Calculated properties

B2Ga2K2O7 (P321, no. 150) was studied in r²SCAN, where its wavenumber of the highest-lying longitudinal polar phonon equals 1371 cm⁻¹.

Within r²SCAN, AgZnCr4Se8 (F-43m) (at 300 K) (remark: metallic, and in good metals electrons carry most of the heat; the lattice part leaves out scattering by electrons, so may be too high) is found to have a lattice thermal conductivity of 5.9 W/(m·K), an isotopically pure κph of 6.0 W/(m·K), a lattice contribution to the thermal conductivity with 100 nm grains of 2.9 W/(m·K), a phononic thermal diffusivity of 3.2 mm²/s, a heat capacity at constant volume (Cv) of 1.83 MJ/(m³ K) and an anharmonic phonon linewidth as a percentage of phonon frequency (weighted by heat capacity) of 0.95.

Holes in BaAgAlF6 (barium silver aluminum fluoride) (P312, no. 149) was studied in r2SCAN + SOC (remark: The holes are so heavy that they may hop rather than move in bands, which the calculation assumes), where its thermopower at 600 K for a doping level of 1e+18 cm⁻³ equals 858 μV K⁻¹, its thermopower at 600 K for a doping level of 1e+19 cm⁻³ equals 659 μV K⁻¹, its thermopower at 600 K for a doping level of 1e+20 cm⁻³ equals 460 μV K⁻¹ and its thermopower at 600 K for a doping level of 1e+21 cm⁻³ equals 261 μV K⁻¹.

ordered Hg0.5Zn0.5O (R-3m, no. 166) was studied in r2SCAN + SOC (remark: The undoped crystal's own electrons and holes change the coefficient by 10 μV/K or more up to 10¹⁸ per cm³ at 900 K, and the second set's often at heavier doping and lower temperature too. Those values hang on the gap, and on giving electrons and holes the same relaxation time. r2SCAN usually makes a gap too narrow. HSE06 gives these bands a gap of 2.28 eV), where its σ/τ (undoped, 600 K) equals 0.00027 ×10¹⁸ per Ω m s and its σ/τ (undoped, 900 K) equals 0.018 ×10¹⁸ per Ω m s.

Ca2Pt2Cd (Immm) was studied in r²SCAN, where its electron–phonon coupling constant λ equals 0.25, its partial λ of the lowest three phonon branches relative to λ_tot equals 35 %, its SC transition temperature (Tc) equals 0.00 K, its anisotropic superconducting transition temperature equals 0.00 K, its γ (with electron-phonon mass enhancement) equals 5.9 mJ/(K² mol of formula units) and its N(EF) for both spins equals 0.40 per eV per atom.

Within r²SCAN, ErNiSi3 (Cmmm) (remark: without LO-TO splitting) is found to have a maximum zone-center phonon frequency (no LO-TO splitting) of 483 cm⁻¹.

Within r²SCAN, D-type Er2O7Si2 (at a temperature of 600 K) is found to have a size of cubic forces relative to harmonic forces in per cent for classical thermal motion of 19, a percentage contribution of four-phonon processes to the scattering of heat-carrying phonons of 16 and a coherence contribution to lattice thermal conductivity in percent of 16.

Holes in Ga7AlSb8 (F-43m) was studied in r2SCAN + SOC (remark: The undoped crystal's own electrons and holes change the coefficient by 10 μV/K or more up to 10¹⁸ per cm³ at 600 K and up to 10¹⁹ at 900 K, and the second set's often at heavier doping and lower temperature too. Those values, of which some even have their sign reversed, hang on the gap, and on giving electrons and holes the same relaxation time. r2SCAN usually makes a gap too narrow. HSE06 gives these bands a gap of 0.76 eV), where its thermopower at 300 K for a doping level of 1e+18 cm⁻³ equals 388 μV K⁻¹, its thermopower at 300 K for a doping level of 1e+19 cm⁻³ equals 200 μV K⁻¹ and its thermopower at 300 K for a doping level of 1e+20 cm⁻³ equals 68 μV K⁻¹.

Within r2SCAN+rVV10, CuInGa4Te8 (copper indium gallium telluride) (P-42m, no. 111) (at a temperature of 600 K) is found to have an intragranular κ_lat along the a axis (grain size 100 nm) of 1.7 W/(m·K), a single-grain lattice thermal conductivity κl (b axis, 100 nm grain) of 1.7 W/(m·K) and a κL ∥ c (within one 100 nm grain) of 1.0 W/(m·K).

ZnScCrO4 (zinc scandium chromium oxide) (Imma, no. 74) (at a temperature of 600 K) was studied in r2SCAN+U, where its frequency at which the normalised accumulated lattice thermal conductivity for 100 nm crystallites reaches 50% equals 96 cm⁻¹ and its frequency at which the normalised accumulated lattice thermal conductivity for 100 nm crystallites reaches 90% equals 247 cm⁻¹.

Within r2SCAN and r2SCAN+rVV10, Mo2S4Se2W (P3m1, no. 156) (remark: signs depend on the cell's orientation) is found to have an electronic contribution to the Pockels coefficient r22 of 0.27 pm/V, an electronic contribution to the Pockels coefficient r33 of -0.16 pm/V, an electronic contribution to the Pockels coefficient r51 of -0.13 pm/V and an electronic contribution to the Pockels coefficient r13 of -0.05 pm/V.

K2CdPb (Cmcm) was studied in r2SCAN + SOC (remark: The undoped crystal's own electrons and holes change the coefficient by 10 μV/K or more up to 10¹⁸ per cm³ at 300 K, up to 10²⁰ at 600 K and up to 10²⁰ at 900 K, and the second set's often at heavier doping and lower temperature too. Those values, of which some even have their sign reversed, hang on the gap, and on giving electrons and holes the same relaxation time. r2SCAN usually makes a gap too narrow. HSE06 gives these bands a gap of 0.36 eV), where its number density of carriers of each sign without doping at 300 K equals 5.4e+17 per cm³, its number density of carriers of each sign without doping at 600 K equals 1.7e+19 per cm³ and its number density of carriers of each sign without doping at 900 K equals 7.2e+19 per cm³.

Within HSE06, CaPdPt2O6 (calcium palladium platinum oxide) (Cmmm, no. 65) is found to have a high-frequency relative permittivity of 6.84, a RI of 2.61, a refractive index anisotropy (Δn) of 0.216, a normal-incidence reflectance below the band gap of 0.200 and an electronic polarizability of 18.6 Å³ per formula unit.

Ge3La4S12 (R3c, no. 161) was studied in r²SCAN, where its rms thermal displacement of La atoms parallel to c at 298 K equals 0.118 Å, its square root of the mean-square displacement (MSD) of La along an axis normal to c at 298 K equals 0.117 Å, its rms thermal displacement of Ge atoms parallel to c at 298 K equals 0.097 Å, its square root of the mean-square displacement (MSD) of Ge along an axis normal to c at 298 K equals 0.095 Å, its rms thermal displacement of S atoms parallel to c at 298 K equals 0.111 Å and its square root of the mean-square displacement (MSD) of S along an axis normal to c at 298 K equals 0.116 Å.

Holes in FeB-type HfSi (Pnma) was studied in r2SCAN + SOC (remark: The undoped crystal's own electrons and holes change the coefficient by 10 μV/K or more up to 10²¹ per cm³ at 300 K, up to 10²¹ at 600 K and up to 10²¹ at 900 K, and the second set's often at heavier doping and lower temperature too. Those values, of which some even have their sign reversed, hang on the overlap, and on giving electrons and holes the same relaxation time. HSE06 gives these bands no gap), where its thermopower at 300 K for a doping level of 1e+18 cm⁻³ equals -19 μV K⁻¹, its thermopower at 300 K for a doping level of 1e+19 cm⁻³ equals -19 μV K⁻¹, its thermopower at 300 K for a doping level of 1e+20 cm⁻³ equals -18 μV K⁻¹ and its thermopower at 300 K for a doping level of 1e+21 cm⁻³ equals 2 μV K⁻¹.

Within HSE06, CsPt2Se3 (cesium platinum selenide) (R-3m, no. 166) is found to have a high-frequency relative permittivity of 7.64, a RI of 2.76, a refractive index anisotropy (Δn) of 1.031, a normal-incidence reflectance below the band gap of 0.220 and an electronic polarizability of 27.5 Å³ per formula unit.